When Sc3MgHf (P2_1/m) is calculated with r²SCAN, the Sc 3d orbital occupancy per atom is 1.9, the Sc 3d-band center vs. EF (occupied states) is -0.93 eV, the Hf 5d orbital occupancy per atom is 3.3 and the Hf 5d-band center vs. EF (occupied states) is -1.11 eV. When C18H11O7PRe2 (P-1) is calculated with r2SCAN+rVV10, the P 3p orbital occupancy per atom is 2.6, the normalized first moment of the occupied P 3p projected density of states about the VBM is -4.53 eV, the O 2p orbital occupancy per atom is 4.4 and the normalized first moment of the occupied O 2p projected density of states about the VBM is -6.29 eV.